Calculated properties

crystal; symmetry; case; theory; result
MoCoB (100) surface; Pnma, No. 62; terminated by half a plane of Mo, with Mo beneath and, on the other side, terminated by half a plane of Mo, with Co beneath; r2SCAN meta-GGA; "surface energy averaged over both terminations 4.04 J/m^2; isotropic part of the mean tensile surface stress 3.1 N/m"
Cu3FeS4; I-42m; (112) surface, ending in Cu3Fe over 4 S and, on the other side, ending in 4 S over Cu3Fe; r2SCAN meta-GGA; "surface energy averaged over both terminations 0.56 J/m^2; isotropic part of the mean tensile surface stress -0.6 N/m"
SrIrIn₆ (100) surface; Pmma, No. 51; terminated by 2 In, with In beneath and, on the other side, In-terminated, with SrIrIn₂ beneath; r2SCAN meta-GGA; "surface energy averaged over both terminations 0.80 J/m^2; isotropic part of the mean tensile surface stress 0.3 N/m"
Zr8Pd3Zn; P4/mmm; (101) surface, ending in Zr over Pd, Zr, Zr, Pd, Zr, Zr and Zn and, on the other side, ending in Zr over Pd, Zr, Zr and Zn; r2SCAN meta-GGA; "surface energy averaged over both terminations 1.98 J/m^2; isotropic part of the mean tensile surface stress 1.9 N/m"
CsH₃P₂O₆ (110) surface; P-1, No. 2; H-terminated, with O beneath and, on the other side, P-terminated, with CsO beneath; r2SCAN meta-GGA; "surface energy averaged over both terminations 0.31 J/m^2; empty surface state depth below E_C 2.18 eV; isotropic part of the mean tensile surface stress 0.2 N/m"
LaPd4Sb; Cmmm; (110) surface, ending in LaPd over Pd and, on the other side, ending in Pd over PdSb; r2SCAN meta-GGA; "surface energy averaged over both terminations 1.26 J/m^2; isotropic part of the mean tensile surface stress 1.5 N/m"
Ti₅Si (10-11) surface; R32, No. 155; Ti-terminated, with Si beneath and, on the other side, Ti-terminated, with Ti and Ti beneath; r2SCAN meta-GGA; "surface energy averaged over both terminations 2.22 J/m^2; isotropic part of the mean tensile surface stress 2.1 N/m"
ZrCu; Cm; (001) surface, ending in 2 Zr over 2 Cu and, on the other side, ending in Zr over Zr and 2 Cu; r2SCAN meta-GGA; "surface energy averaged over both terminations 1.64 J/m^2; isotropic part of the mean tensile surface stress 1.2 N/m"